- HgZn2SeTe2 in No. 3: WC density of states within about 0.4 eV of the Fermi level 0.059 states/eV per atom
- RuIr2 in Cmcm: r²SCAN+SOC density of states within about 0.4 eV of the Fermi level 1.004 states/eV per atom
- In3Ga3As2Bi4 in No. 25, cell parameters taken from In3Ga3As2Sb4: DFT-LDA density of states within about 0.4 eV of the Fermi level 0.119 states/eV per atom
- Ca6Mg2CuAg3 in I4mm: r²SCAN density of states within about 0.4 eV of the Fermi level 0.692 states/eV per atom, highest zone-centre vibration of the computed cell 203.5 cm⁻¹, energy of mixing from Ca3MgAg2 and Ca3MgCu2 in the P4/mmm structure 4.129 meV/atom
- Ga4Al2N4SbP in No. 8, +3% (100) biaxial strain, out-of-plane dimension fixed: GGA-PBEsol density of states within about 0.4 eV of the Fermi level 0.160 states/eV per atom, energy relative to the unstrained cell 24.21 meV/atom, mean in-plane stress, positive in tension 8.350 GPa
- LuBiO2 in No. 166: r²SCAN+D3(BJ)-ATM density of states within about 0.4 eV of the Fermi level 0.161 states/eV per atom
- Ir6Zn3ZrAl2 in No. 71, (100) in-plane biaxial strain of -1.5%: HSE density of states within about 0.4 eV of the Fermi level 0.173 states/eV per atom, energy relative to the unstrained cell 9.289 meV/atom, mean in-plane stress, positive in tension -7.349 GPa
- ScMnFe4 in No. 216: GAM density of states within about 0.4 eV of the Fermi level 1.342 states/eV per atom, spin polarisation near the Fermi level -76.82 %, largest spin moment on one atom 3.816 μB